DFT results

When H_i in the interfacial region of GeO₂ on Ge(001) (6.3 Å into the Ge from interface 1, bonded to 2 Ge at charge +1, bonded to 1 Ge at charge -1) is calculated with TASK (remark: one site in one model; a metastable level in HSE06; its depth differs with its charge; the same calculation in HSE06 missed its lab check), the ε(0/-1) − E_VBM, Ge is 0.04 eV.
When a Ge dangling bond (backed by two Ge and one O) near the interface of Al2O3 on Ge(001) (0.2 Å into the Ge from interface 2, the lower (001) face of Ge against Al2O3) is calculated with TASK (remark: one site in one model; a metastable level in HSE06; the same calculation in HSE06 failed its lab check on Si and SiC), the ε(+1/0) − E_VBM, Ge is 0.18 eV and the ε(0/-1) − E_VBM, Ge is 0.16 eV.